## Ga2 In2 S1 Se3 in R3m
rVV10 results
remark: doubtful: the gap is so narrow that the bands may be crossed or inverted
calculated band gap: 0.1 eV